Calculated properties

| compound | symmetry | system | method | remark | result |
|---|---|---|---|---|---|
| Ta4VCo5 | P4/mmm | - | BEEF-vdW | doubtful | largest on-site spin moment 0.002 μB |
| tetragonal NbAg4 | I4/m | - | PBEsol | - | density of states within about 0.2 eV of the Fermi energy 0.977 states/eV per atom; VRH shear modulus G 37.62 GPa; Hill-averaged Young's modulus 103.7 GPa; C11 179.5 GPa; C12 118.6 GPa; C13 127.8 GPa |
| monoclinic C6H6IN | P21/m | - | LDA | doubtful: it includes the strain energy of another functional's geometry | enthalpy of formation -0.1 eV/atom |
| Zr3Rh2Pt | P4/mmm | - | PBEsol | - | enthalpy of formation -0.8 eV/atom |
| triclinic PdSe2Br6 | P-1 | - | rVV10 | - | theoretical Eg (direct) 1.080 eV |
| Ag5Al2 | C2/c | - | r2SCAN | - | enthalpy of formation 0.0 eV/atom |
| InAlSe2 | R-3m | - | SevenNet-0 (machine-learned potential) | - | lowest Γ-point phonon frequency excluding acoustic modes (imaginary reported as negative) -52.91 cm^-1 |
| YOH | F-43m | on the lattice of LaOH | PBEsol+U+SOC | - | theoretical Eg (direct) 3.661 eV |
| FeCo3Al2 | P4/mmm | - | MGGAC | - | theoretical band gap 0.0 eV |
| rhombohedral Cu6Al | R-3 | - | MS-PBEl | doubtful: it includes the strain energy of another functional's geometry | enthalpy of formation -0.1 eV/atom |
| rhombohedral NiIn2SnO6 | R3 | - | HSE06 | - | theoretical band gap 2.8 eV |
| orthorhombic Sr2ZrPbO6 | Pmna | - | PBEsol | - | effective mass of electrons 0.41 m0 |